compound; case; theory; remark; result
amorphous In-Ga-Zn oxide (In:Ga:Zn = 5:1:6); "Zn atom (bonded to 4 O; 3.05 Å from the defect) at an O vacancy (charge +2; the missing O was bonded to 2 In and 1 Zn; nearest metals Zn at 2.1 Å, In at 2.4 Å, In at 2.4 Å, Zn at 3.0 Å and In at 3.3 Å)"; r2SCAN; "not checked against measurements; a learned potential made the glass; includes a lasting rearrangement of the glass; without the cell's charged background, about 0.2 eV higher per unit of positive charge; with the core hole its sign may differ"; "initial-state Zn 1s core-level binding energy shift relative to the Zn average in the defect-free film -0.13 eV; initial-state ΔBE(Zn 1s) vs. the same atom without the defect 0.06 eV"
low-density a-InGaZnO₄ (ρ = 5.24 g/cm³); "Zn atom (with a share of the trapped electrons; neighbours O at 1.91 and 1.97 Å; nearest metal In at 2.63 Å; 1.79 Å from the defect) at an O vacancy (charge 0; the missing O was bonded to 1 In and 3 Zn; nearest metals Zn at 1.8 Å, In at 1.9 Å, Zn at 2.3 Å and Zn at 2.7 Å)"; r2SCAN; "not checked against measurements; a learned potential made the glass; with the core hole its sign may differ"; "initial-state Zn 1s core-level binding energy shift relative to the Zn average in the defect-free film 0.98 eV; initial-state ΔBE(Zn 1s) vs. the same atom without the defect 0.53 eV"
amorphous In-Ga-Zn-O (In:Ga:Zn = 1:3:6); "Zn atom (bonded to 4 O; 2.05 Å from the defect) at an O vacancy holding one H (charge -1; as H on metal; the missing O was bonded to 2 Ga and 2 Zn; nearest metals Ga at 1.3 Å, Zn at 1.8 Å, Zn at 2.0 Å, Zn at 3.1 Å and Ga at 3.6 Å)"; r2SCAN; "not checked against measurements; a learned potential made the glass; metals trap two of the electrons, and in HSE06 such forms are almost never as stable as charge +1; includes a lasting rearrangement of the glass; without the cell's charged background, about 0.2 eV higher per unit of positive charge; with the core hole its sign may differ"; "initial-state Zn 1s core-level binding energy shift relative to the Zn average in the defect-free film 0.07 eV; initial-state ΔBE(Zn 1s) vs. the same atom without the defect 0.10 eV"
amorphous In-Zn oxide (In:Zn = 1:1); "Zn atom (bonded to 5 O; to 4 O without the defect; 3.75 Å from the defect) at interstitial H (charge -1; as H on metal; nearest metals In at 1.8 Å, Zn at 1.9 Å, In at 2.5 Å, In at 2.8 Å and Zn at 2.8 Å)"; r2SCAN; "not checked against measurements; a learned potential made the glass; usually not the lowest form at this charge; without the cell's charged background, about 0.2 eV higher per unit of positive charge; with the core hole its sign may differ"; "initial-state Zn 1s core-level binding energy shift relative to the Zn average in the defect-free film -0.61 eV; initial-state ΔBE(Zn 1s) vs. the same atom without the defect -0.40 eV"
amorphous In-Ga-Zn-O (In:Ga:Zn = 2:1:2); "Zn atom (bonded to 5 O; 2.95 Å from the defect) at an O vacancy holding one H (charge +1; as H on metal; the missing O was bonded to 2 Ga and 1 Zn; nearest metals Ga at 1.8 Å, Zn at 2.1 Å, Ga at 2.3 Å, Zn at 2.9 Å and In at 3.2 Å)"; r2SCAN; "not checked against measurements; a learned potential made the glass; without the cell's charged background, about 0.2 eV higher per unit of positive charge; with the core hole its sign may differ"; "initial-state Zn 1s core-level binding energy shift relative to the Zn average in the defect-free film 0.12 eV; initial-state ΔBE(Zn 1s) vs. the same atom without the defect -0.19 eV"
a-GaZnO (Ga:Zn = 1:5); "Zn atom (bonded to 4 O; 3.96 Å from the defect) at interstitial H (charge +1; as a hydroxyl; nearest metals Zn at 2.4 Å, Zn at 2.5 Å, Zn at 2.5 Å, Zn at 2.6 Å and Zn at 2.6 Å)"; r2SCAN; "not checked against measurements; a learned potential made the glass; without the cell's charged background, about 0.2 eV higher per unit of positive charge; with the core hole its sign may differ"; "initial-state Zn 1s core-level binding energy shift relative to the Zn average in the defect-free film -0.18 eV; initial-state ΔBE(Zn 1s) vs. the same atom without the defect 0.07 eV"
amorphous In-Ga-Zn oxide (In:Ga:Zn = 1:1:2); "Zn atom (bonded to 5 O; 3.60 Å from the defect) at an O vacancy (charge 0; the missing O was bonded to 2 In and 2 Zn; nearest metals Zn at 1.7 Å, In at 1.7 Å, In at 2.3 Å, Zn at 3.0 Å and Ga at 3.5 Å)"; r2SCAN; "not checked against measurements; a learned potential made the glass; the structure isn't a minimum in HSE06; with the core hole its sign may differ"; "initial-state Zn 1s core-level binding energy shift relative to the Zn average in the defect-free film -0.37 eV; initial-state ΔBE(Zn 1s) vs. the same atom without the defect -0.11 eV"
amorphous In-Ga-Zn oxide (In:Ga:Zn = 1:3:2); "Zn atom (bonded to 4 O and 1 H; to 4 O without the defect; 1.91 Å from the defect) at interstitial H (charge -1; as H on metal; nearest metals In at 1.7 Å, Zn at 1.9 Å, Ga at 2.3 Å, Ga at 2.9 Å and In at 3.3 Å)"; r2SCAN; "not checked against measurements; a learned potential made the glass; usually not the lowest form at this charge; without the cell's charged background, about 0.2 eV higher per unit of positive charge; with the core hole its sign may differ"; "initial-state Zn 1s core-level binding energy shift relative to the Zn average in the defect-free film 0.21 eV; initial-state ΔBE(Zn 1s) vs. the same atom without the defect 0.18 eV"
amorphous In-Ga-Zn oxide (In:Ga:Zn = 3:1:2); "Zn atom (bonded to 4 O; 2.26 Å from the defect) at interstitial H (charge +1; as a hydroxyl; nearest metals Zn at 2.3 Å, Zn at 2.5 Å, Zn at 2.5 Å, In at 2.6 Å and In at 2.7 Å)"; r2SCAN; "not checked against measurements; a learned potential made the glass; without the cell's charged background, about 0.2 eV higher per unit of positive charge; with the core hole its sign may differ"; "initial-state Zn 1s core-level binding energy shift relative to the Zn average in the defect-free film 0.32 eV; initial-state ΔBE(Zn 1s) vs. the same atom without the defect -0.11 eV"
amorphous In-Ga-Zn oxide (In:Ga:Zn = 1:1:4); "Zn atom (bonded to 4 O; 2.74 Å from the defect) at interstitial H (charge -1; as a hydroxyl; nearest metals Zn at 2.2 Å, Zn at 2.7 Å, In at 2.7 Å, Zn at 2.7 Å and Zn at 2.8 Å)"; r2SCAN; "not checked against measurements; a learned potential made the glass; it may ionize in a larger cell; metals trap two of the electrons, and in HSE06 such forms are almost never as stable as charge +1; without the cell's charged background, about 0.2 eV higher per unit of positive charge; with the core hole its sign may differ"; "initial-state Zn 1s core-level binding energy shift relative to the Zn average in the defect-free film -0.10 eV; initial-state ΔBE(Zn 1s) vs. the same atom without the defect -0.30 eV"
amorphous In-Ga-Zn-O (In:Ga:Zn = 1:2:1); "Zn atom (neighbours O at 1.86, 1.96, 2.05, 2.21 and 2.31 Å; nearest metal Ga at 2.84 Å), defect-free quenched configuration #1"; r2SCAN; "not checked against measurements; a learned potential made the glass"; initial-state Zn 1s core-level binding energy shift relative to the Zn average in the defect-free film -0.13 eV
amorphous In-Ga-Zn-O (In:Ga:Zn = 4:1:1); "Zn atom (bonded to 4 O; to 5 O without the defect; 2.49 Å from the defect) at an O vacancy (charge +2; the missing O was bonded to 1 In, 1 Ga and 2 Zn; nearest metals In at 2.3 Å, Zn at 2.4 Å, Zn at 2.5 Å, Ga at 3.1 Å and Zn at 3.2 Å)"; r2SCAN; "not checked against measurements; a learned potential made the glass; includes a lasting rearrangement of the glass; without the cell's charged background, about 0.2 eV higher per unit of positive charge; with the core hole its sign may differ"; "initial-state Zn 1s core-level binding energy shift relative to the Zn average in the defect-free film 0.38 eV; initial-state ΔBE(Zn 1s) vs. the same atom without the defect 0.08 eV"